First-principles data

With r²SCAN+rVV10, we obtain for Ni₂CrTe₃ (P2₁/m) a density of 6.93 g/cm³, an energy above competing phases of 54 meV/atom, a cohesive energy of 3.75 eV/atom and a states at Fermi level of 0.42 per eV per atom.

With r²SCAN, we obtain for Sc₄ZnS₂ (Cmcm) a density of 3.75 g/cm³, an energy above competing phases of 9 meV/atom, a cohesive energy of 4.68 eV/atom and a states at Fermi level of 0.73 per eV per atom.